According to HSE06, UPb₂Na₃S₆ (C2/m, no. 12) has a calculated band-gap energy of 2.2 eV.

At the HSE06 level, Rb3BrCl2 (Immm) shows a calculated band-gap energy of 5.8 eV.

According to HSE06, rock salt sodium bromide (Fm3̄m, no. 225) has a calculated band-gap energy of 5.5 eV. In the lab, it shows a band gap of 7.5 eV (NaCl structure, approximate value).

According to HSE06, TiBeLaN₃ (P2₁/m, no. 11) has a calculated band-gap energy of 1.1 eV.

According to HSE06, FeTi2O2(PO4)2 (P21/c) has a calculated band-gap energy of 2.6 eV.

According to r2SCAN, Pb₂O₂H₂BrCl (Cm, no. 8) has a calculated band-gap energy of 3.1 eV.

According to r2SCAN, AlAg₂La (Pnma, no. 62) has a calculated band-gap energy of 0.0 eV.

According to r2SCAN, AlZnNiSc (F4̄3m, no. 216) has a calculated band-gap energy of 0.0 eV.